SnGe₃ (space group P-3m1) ((0001) in-plane biaxial strain of +4.5%) was studied in DFT-PBE, where its computed band gap equals 0.0 eV.